DFT results

Calculations on H interstitial in amorphous In-Mg-Zn-O (In:Mg:Zn = 3:1:2) (site-averaged) with HSE06 (relaxed in HSE06) (remark: a learned potential made the glass; not checked against measurements) yield an Ea,min (single proton hop to another O, q = +1) of 0.53 eV.
Calculations on a surface Mo atom (bonded to H and 10 Mo, and to 2 C of the adsorbate; 0.1 Å above the adsorbate-free surface's top heavy atom) beside intact adsorbed (2,4-dimethylpentadienyl)(ethylcyclopentadienyl)ruthenium on pristine molybdenum (110) substrate (coverage 0.89 × 10¹⁴ cm⁻²) with RPBE ΔSCF on r²SCAN+rVV10 geometries (remark: its lab check passed, but had no case like this; partly dissociated, with a bond stretched by over 18%) yield an EB(Mo 3d5/2) (EF = 0, calibrated to one experimental line) of 227.90 eV and a Mo 3d5/2 BE shift from the substrate signal of 0.00 eV.
Calculations on a freestanding 1.08-nm-thick (0001)-oriented thin film of Os (#194) (thickness: 5 atomic layers, adsorbate: O (ordered, top side only), coverage: 7.7 atoms/nm²) with RPBE on rescaled r²SCAN geometries (remark: this method missed its lab check on elements' work functions) yield a work function Φ averaged over both faces of 5.29 eV.
Calculations on diffusion of the interstitial H along the Σ11 (113)[1-10] symmetric tilt grain boundary in fluorite NiSi2 with PBEsol (remark: not checked against measurements) yield a ΔE_seg (reference: same defect in bulk NiSi2, negative = segregation favored) of -1.02 eV.
Calculations on an ordered monolayer of the phosphonic acid C18H39O3P (R-PO(OH)2 → RPO3H* + H*, R = octadecyl, H* on a surface anion) on bare AlN(10-10) (3.24 molecules per nm², 1 per cell) with r²SCAN+rVV10 on rev-vdW-DF2 geometries (remark: not checked against measurements; protons moved, so the layer isn't quite the equation's product) yield a reaction energy per molecule relative to the uncoated surface and gas-phase molecules (negative = favorable) of -8.26 eV.
Calculations on one impact of a neutral 25 eV F atom on pristine copper (111) surface (normal incidence, impact parameters 0.71 and 1.90 Å to two top-layer Cu atoms, slab at 0 K, depth measured from the topmost host atom, positive inward) with r²SCAN molecular dynamics (remark: one trajectory, not a mean) yield a potential energy change ΔV at 123.2 fs along the trajectory of 11.49 eV and a potential energy change ΔV at 499.8 fs along the trajectory of 4.42 eV.
With HSE06 (partly with r²SCAN force constants) + T-matrix, we obtain for F_{As} in zincblende InAs (charge state +2, F relaxed off-center) (remark: not checked against measurements; the defect's scattering is probably a little low; a charged defect's resonance can depend on the cell's size) a lowest phonon resonance frequency (sharp or broad resonance) in the scattering phase shifts of 2.4 THz.
Calculations on GaP:Al (F-43m, N_Al = 7.7×10²⁰ cm⁻³, 3.12% of Ga sites) (periodic dopants in charge state q = 0, undoped lattice parameters from r2SCAN, w/o SOC) with LAK on r²SCAN geometries (remark: the same calculation in HSE06 missed its lab check) yield a calculated ΔEg on doping (host-like band edges) of 0.006 eV.
With HSE06, we obtain for the La_{Zr}-F_{O} complex in ZrSiO4 (#141) (charge +1, spin 1/2, about C1 symmetry, nucleus: Si with 4 O at 1.60 to 1.65 Å, 1.65 Å from the atom with the most spin) (remark: the defect's images may have set the spin's place; the isotropic part lacks core polarization) a ²⁹Si isotropic hyperfine coupling constant of 24.4 MHz and a ²⁹Si anisotropic HFCC A_aniso (A∥ = A_iso + 2A_aniso) of -0.94 MHz.
With r²SCAN+rVV10, we obtain for the band of the antisymmetric C-H stretch of CH3 bonded to Si (the 3rd highest in wavenumber of 3 such; 2 modes per cell) at the reacting site after the step SiMe3(NMe2) → SiMe3* + NMe2* on bare (10-10) surface of GaN (cell area 1.0 nm²) (remark: the product may have lower forms) a mean harmonic wavenumber weighted by IR intensity of 3037 cm⁻¹, an anharmonic vibrational frequency in the Morse approximation of 2907 cm⁻¹ and a harmonic frequency with H replaced by D of 2242 cm⁻¹.
Calculations on cleavage of B-O in BF2-OSi(OH)3 (cluster model for borosilicate glass) by HF alongside HCl, in water (3 extra explicit H2O, [preassociated etchant] = 1 M, associative mechanism) with LC-ωPBE-D3(BJ)/SMD//B3LYP-D4 (remark: this method missed its lab check; in ωB97M-V/SMD it lies below a neighboring minimum, so is no barrier from that side) yield a G(TS2) − G(separated reactants) for H transfer at 25 °C of -30.1 kJ/mol.
With detailed balance with unit sticking on rev-vdW-DF2, we obtain for CH3CH(CH3)NH2(ads) on Ni2Al3(10-11) with Al termination (remark: this method missed its lab check on binding energies) a log₁₀ of the desorption rate coefficient in s⁻¹ at 200 °C of 3.4, a log₁₀ of the desorption rate coefficient in s⁻¹ at 300 °C of 5.7 and a log₁₀ of the desorption rate coefficient in s⁻¹ at 400 °C of 7.3.
With DD-r²SCAN, we obtain for Sc_{Sn} in cassiterite (SnO2) (most stable configuration of each charge state) (remark: the supercell may bias an open shell's anisotropy; not checked against measurements) a minimum principal component of the elastic dipole tensor for q = 0 (positive = expansive) of 1.6 eV, an intermediate eigenvalue of the elastic dipole tensor in charge state 0 (positive for lattice expansion) of 4.7 eV and a largest principal value of the elastic dipole tensor in charge state 0 (positive for lattice expansion) of 8.3 eV.
With r²SCAN, we obtain for Co_{La} in hexagonal La2O3 a number of unpaired electrons in the -3 charge state of 1, a Co site-projected magnetic moment inside the PAW augmentation sphere, defect charge +4 of 2.39 Bohr magnetons, a Co site-projected magnetic moment inside the PAW augmentation sphere, defect charge +3 of 2.27 Bohr magnetons, a Co site-projected magnetic moment inside the PAW augmentation sphere, defect charge +1 of 3.11 Bohr magnetons, a Co site-projected magnetic moment inside the PAW augmentation sphere, defect charge 0 of 2.94 Bohr magnetons and a Co site-projected magnetic moment inside the PAW augmentation sphere, defect charge -1 of 2.58 Bohr magnetons.
Calculations on an In atom (bonded to 4 O; 3.47 Å from the defect) at an O vacancy holding two H (charge 0; as two H on metals; the missing O was bonded to 3 In; nearest metals In at 1.8 Å, In at 2.2 Å, In at 2.3 Å, In at 3.1 Å and In at 3.3 Å) in amorphous In-Zn oxide (In:Zn = 5:1) with HSE06 on r²SCAN geometries (remark: such values missed their lab check, which had only other elements; a learned potential made the glass; includes a lasting rearrangement of the glass) yield a quadrupole coupling constant C_Q of ¹¹⁵In of -268 MHz.
With HSE06, we obtain for P on Si's site with added H near the interface of Si4O5N2 on Si(001) (3.5 Å into the Si from interface 1) (remark: one site in one model; its depth differs with its charge; not checked against measurements) a hydrogen binding energy referenced to the free atom for a Fermi level at the silicon valence band edge (positive when bound) of 1.68 eV, a binding energy Eb with respect to a free H atom (EF at Si mid-gap, Eb > 0 if bound) of 1.57 eV and a BE relative to gas-phase atomic H (EC − EF = 0 in Si, positive = favorable binding) of 2.13 eV.